Calculated properties

| compound | symmetry | theory | average H$_{2}$ desorption energy for complete release [eV per molecule] | theoretical weight loss on complete H$_{2}$ release [%] |
|---|---|---|---|---|
| alpha-BeH$_{2}$ | Ibam | r2SCANh | 0.29 | 18.28 |
| tetragonal AlH$_{4}$Na | - | r²SCAN | 0.62 | 7.47 |